Calculated properties

Within LDA, a sheet of GeSe (isotropic in-plane strain of -1%) is found to have a strain energy Es of 1.949 meV atom⁻¹ and an avg. in-plane σ2D (tension > 0) of -0.829 N/m. Sc2InGa2N5 (R-3m, No. 166) (ε_biax = +1.5% in the (0001) plane) was studied in PET-MAD-S 1.6 (machine-learned potential), where its strain energy Es equals 7.460 meV atom⁻¹ and its direction-averaged in-plane stress σip (positive for tension) equals 7.198 GPa. Co3Ni3Sb2 (P4mm, No. 99) (uniaxial strain ε = +0.5% along [100]) was studied in SevenNet-l3i5 (machine-learned potential), where its strain energy Es equals 0.143 meV atom⁻¹ and its uniaxial stress (tension positive) equals 0.701 GPa. Within PBE, a sheet of BiSbSe3 (isotropic in-plane strain of -2%) is found to have a strain energy Es of 6.628 meV atom⁻¹ and an avg. in-plane σ2D (tension > 0) of -1.841 N/m. Ba2ZrTaO6 (P4/mmm, No. 123) ([100] axis strained by +2%, remaining dimensions unchanged) was studied in MACE-MPA-0 (machine-learned potential), where its strain energy Es equals 4.863 meV atom⁻¹ and its uniaxial stress (tension positive) equals 5.085 GPa. Within modified Tersoff (force field), hexagonal diamond Si (P63/mmc, No. 194) (uniaxial strain ε = +0.5% along [1-100]) is found to have a strain energy Es of 0.277 meV atom⁻¹ and a uniaxial stress (tension positive) of 0.879 GPa. Within PET-MAD-S 1.6 (machine-learned potential), SiO2 (P6222, No. 180) (ε_biax = -1% in the (11-20) plane) is found to have a strain energy Es of 1.727 meV atom⁻¹ and a direction-averaged in-plane stress σip (positive for tension) of -2.032 GPa. Within PET-OMat-S (machine-learned potential), Fe3CoB4 (Pm) (+2% uniaxial strain along [001], other dimensions held) is found to have a strain energy Es of 3.446 meV atom⁻¹ and a uniaxial stress (tension positive) of 6.873 GPa. Within PET-OMAD-S (machine-learned potential), Ge9Si (I-4m2, No. 119) (shear strain of +2.25% between the [001] and [110] directions) is found to have a strain energy Es of 1.826 meV atom⁻¹ and a shear component of the stress tensor of 1.145 GPa. Ta2Nb2Mo2C3 (C2/m, No. 12) (ε_biax = -1.5% in the (001) plane) was studied in MACE-MPA-0 (machine-learned potential), where its strain energy Es equals 9.446 meV atom⁻¹ and its direction-averaged in-plane stress σip (positive for tension) equals -7.630 GPa. Ba2LaTaO6 (R-3) (+2% biaxial strain in the (0001) plane) was studied in PBEsol, where its strain energy Es equals 8.859 meV atom⁻¹ and its direction-averaged in-plane stress σip (positive for tension) equals 4.533 GPa. Within MACE-MPA-0 (machine-learned potential), a sheet of CoCrCl6 (+2% uniaxial strain along a shortest lattice vector) is found to have a strain energy Es of 0.630 meV atom⁻¹ and a uniaxial membrane stress (negative in compression) of 0.338 N/m. TlInBi2F8 (Cm, No. 8) (uniaxial strain ε = +0.5% along [100]) was studied in PBE, where its strain energy Es equals -0.010 meV atom⁻¹ and its uniaxial stress (tension positive) equals 0.181 GPa. Within MEAM (force field), delta-TiN (ε_biax = +1.5% in the (110) plane) is found to have a strain energy Es of 8.437 meV atom⁻¹ and a direction-averaged in-plane stress σip (positive for tension) of 9.195 GPa. Within PBE, In4Al4P4Sb3As (R3m, No. 160) (ε_biax = -1% in the (0001) plane) is found to have a strain energy Es of 2.141 meV atom⁻¹ and a direction-averaged in-plane stress σip (positive for tension) of -1.273 GPa. SnWO5 (Pm, No. 6) (ε_biax = +1.5% in the (010) plane) was studied in PET-OMat-S (machine-learned potential), where its strain energy Es equals 6.480 meV atom⁻¹ and its direction-averaged in-plane stress σip (positive for tension) equals 4.692 GPa. B2NAs (P-4m2, No. 115) (ε_biax = -0.5% in the (110) plane) was studied in MACE-MPA-0+D3(BJ) (machine-learned potential) (remark: doubtful: it relaxed to a cell whose proportions differ from the given one's by over 8%), where its strain energy Es equals 0.574 meV atom⁻¹ and its direction-averaged in-plane stress σip (positive for tension) equals -1.922 GPa. Within PBEsol, Rb5Cl3Br2 (Immm, No. 71) (under biaxial strain of +1% in the (001) plane, other dimensions fixed) is found to have a strain energy Es of 0.309 meV atom⁻¹ and a direction-averaged in-plane stress σip (positive for tension) of 0.343 GPa. Zn6GaAl3O12 (Cm, No. 8) ([001] axis strained by +2%, remaining dimensions unchanged) was studied in MACE-MPA-0 (machine-learned potential), where its strain energy Es equals 3.081 meV atom⁻¹ and its uniaxial stress (tension positive) equals 4.375 GPa. cubic Li3Bi (ε_biax = -1.2% in the (001) plane) was studied in PBE+D3(BJ), where its strain energy Es equals 0.818 meV atom⁻¹ and its direction-averaged in-plane stress σip (positive for tension) equals -0.511 GPa. MgGeO3 (C2/m, No. 12) ([100] axis strained by +1.5%, remaining dimensions unchanged) was studied in PBE, where its strain energy Es equals 1.127 meV atom⁻¹ and its uniaxial stress (tension positive) equals 2.060 GPa. HfTi4N5 (Immm, No. 71) (shear strain of +3.6% between the [010] and [001] directions) was studied in MACE-MPA-0 (machine-learned potential), where its strain energy Es equals 5.009 meV atom⁻¹ and its shear component of the stress tensor equals 4.446 GPa. Ru2CuAl6 (C2/m, No. 12) (shear strain of +4.5% between the [010] and [100] directions) was studied in PET-MAD-S 1.6 (machine-learned potential), where its strain energy Es equals 10.68 meV atom⁻¹ and its shear component of the stress tensor equals 5.556 GPa. CuAu-I GaAlAs2 (uniaxial strain ε = -1.5% along [100]) was studied in MACE-MPA-0 (machine-learned potential), where its strain energy Es equals 1.597 meV atom⁻¹ and its uniaxial stress (tension positive) equals -1.451 GPa.